Calculated properties

Within r2SCAN meta-GGA, Zr3ZnAl in Cmcm is found to have a Zr 4d partial density of states at the Fermi level per eV per Zr atom of 0.77, a Zn 3d partial density of states at the Fermi level per eV per Zn atom of 0.007 and an Al 3p partial density of states at the Fermi level per eV per Al atom of 0.22.
Within r2SCAN meta-GGA, the Zr-Mo-Pd compound Zr4MoPd3 in P4/mmm is found to have a Zr 4d partial density of states at the Fermi level per eV per Zr atom of 1.12, a Mo 4d partial density of states at the Fermi level per eV per Mo atom of 1.13 and a Pd 4d partial density of states at the Fermi level per eV per Pd atom of 0.31.
the Cu-Zr-In compound Cu2ZrIn in P63/mmc was studied in r2SCAN meta-GGA, where its Cu 3d partial density of states at the Fermi level per eV per Cu atom equals 0.086, its Zr 4d partial density of states at the Fermi level per eV per Zr atom equals 0.79, its In 5s partial density of states at the Fermi level per eV per In atom equals 0.013 and its In 5p partial density of states at the Fermi level per eV per In atom equals 0.32.
Within r2SCAN meta-GGA, YSc2Al2 in Cmcm is found to have an Y 4d partial density of states at the Fermi level per eV per Y atom of 0.86, a Sc 3d partial density of states at the Fermi level per eV per Sc atom of 0.75 and an Al 3p partial density of states at the Fermi level per eV per Al atom of 0.24.